## Si3N4 on the polar planes of Al0.25Ga0.75N, Si atom (bonded to 4 N at 1.66 to 1.78 Å; 2.2 Å from the defect's centre; 2.7 Å into the amorphous Si3N4 from the interface at the N face (000-1) of Al0.25Ga0.75N) at an N vacancy (charge +3; 2.3 Å into the amorphous Si3N4 from the interface at the N face (000-1) of Al0.25Ga0.75N) in a stack
HSE06 ΔSCF results
remark: atoms' shifts narrowly missed their lab check; one small model of the interface; includes a wider rearrangement of the stack; the frozen core made Si's shifts 12% too large in test molecules
Si 2p core-level shift with respect to the mean binding energy in the interior of a-Si3N4 without the defect: 0.97 eV

## *NH2 + *O → *NH + *OH on the mixed Al/Ir-terminated IrAl(110) surface
rev-vdW-DF2 results
d(N–H) at the transition state for the bond being cleaved: 1.31 Å
H···O distance in the TS geometry (bond making): 1.20 Å
abs(ν_imag) at the TS, rigid slab: 1135 cm^-1
net atomic Bader charges summed over the adsorbate in the transition state: -1.73 e
ZPE correction to Ea,fwd: -0.14 eV

## amorphous HfO2 with 6.7 OH per nm², reaction HfCl4 → HfCl3* + Cl* at a full inhibitor layer of acetic acid (bound by AcOH + OH* → C2H3O2* + H2O; 6.7 per nm²), 1.19 nm² cell
optB88-vdW//r²SCAN+rVV10 results
remark: not checked against measurements; from a constrained structure, not a true saddle; one patch of a glass that a learned potential made; other bonds change too
apparent activation energy relative to the separated reactants: 2.93 eV
activation barrier from the adsorbed state: 4.49 eV
shift of the transition-state energy by the inhibitor, inhibited less uninhibited surface, each at its best site: 4.93 eV

## monoclinic (P21/c) HfO2 where Sc occupies 3.12% of the cation sites and F occupies 1.56% of the anion sites, fully relaxed, single Hf31ScO63F SQS
r²SCAN+rVV10 results
effective coordination number around Sc: 6.8
average bond length of Sc: 2.142 Å
effective coordination number around Hf: 6.7
average bond length of Hf: 2.125 Å
effective coordination number around O: 3.5
average bond length of O: 2.126 Å

## aqueous reaction in which H2O2 combined with NH3 oxidizes the silicon–silicon bond of Si(SiH3)F2-SiH3 (a molecular model of silicon), 3 additional explicit water molecules, 1 M preassociated etchant, stepwise oxidation
ωB97M-V/C-PCM//B3LYP-D4 results
remark: this method missed its lab check
Gibbs free energy of the reactant complex relative to the separated reactants at 25 °C: 20.7 kJ/mol
G_rel of the Si–O bond-forming, H-transfer transition state TS1 (25 °C, zero at separated reactants): 25.0 kJ/mol
free energy ΔG of the reaction intermediate referenced to infinitely separated reactants (adduct, 25 °C): -6.4 kJ/mol
Gibbs free energy of TS2 (Si–O bond formation, Si–Si and O–O bond cleavage) relative to the separated reactants at 25 °C: 28.1 kJ/mol
Gibbs free energy change from the separated reactants to the product complex at 25 °C: -562.1 kJ/mol

## 3C-SiC (F-43m) with B on 3.12% of the C sites (1.5×10²¹ cm⁻³), periodic array of neutral dopants, at the undoped r2SCAN lattice, site symmetry -43m
r2SCAN meta-GGA results
remark: not checked against measurements
⟨dNN⟩ around B: 1.927 Å
displacement of the B atom from its ideal lattice site: 0.00 Å
average first-shell distance around the replaced atom in the undoped lattice: 1.887 Å

## low-density amorphous SiO2, reaction Si-O + HF → Si-F + H-O of one molecule with one Si-O bond, a single typical 1.61 Å bond between the attacked Si (bound to 4 O) and the leaving O (bound to 2 Si, bond angle 146°)
r²SCAN+rVV10 results
remark: this method missed its lab check on reaction energies; the glass is a bond-switching model; the attacked bond doesn't fully break
reaction Gibbs energy at 25 °C and 1 bar partial pressure of each gas: 0.70 eV
reaction Gibbs energy at 400 °C and 1 bar partial pressure of each gas: 1.26 eV
reaction Gibbs energy at 900 °C and 1 bar partial pressure of each gas: 1.97 eV

## gas-phase proton-transfer reaction SiH2Cl2 + HCOOH → SiHCl2OCHO + H2
transition-state theory with Eckart tunneling on PBE0-D3(BJ)//ωB97X-D3(BJ) results
remark: the same calculation in ωB97M-V missed its lab check on rates
log10 of the high-pressure-limit rate constant (cm³ molecule⁻¹ s⁻¹) at 100 °C: -25.6
log10 of the high-pressure-limit rate constant (cm³ molecule⁻¹ s⁻¹) at 200 °C: -23.3
log10 of the high-pressure-limit rate constant (cm³ molecule⁻¹ s⁻¹) at 300 °C: -21.8
log10 of the high-pressure-limit rate constant (cm³ molecule⁻¹ s⁻¹) at 400 °C: -20.8